At the LDA level, Ge8S3Se3Sn2Te4 (Amm2) (remark: doubtful: it includes the strain energy of another functional's geometry) shows an alloy formation enthalpy from the I4mm parent compounds SnGe4Se3Te2 and SnGe4S3Te2 of 3.004 meV atom⁻¹.